First-principles data

SrGeBr6 [Fm-3m]
functional: PET-MAD-S 1.6 (machine-learned potential)
frequency of the lowest Γ-point optical mode (negative values denote imaginary frequencies): -44.54 cm^-1

AgHg2ScSe4 [I-42m]
functional: HSE06
remark: doubtful
hole conductivity effective mass (directional harmonic mean): 1.698 m_0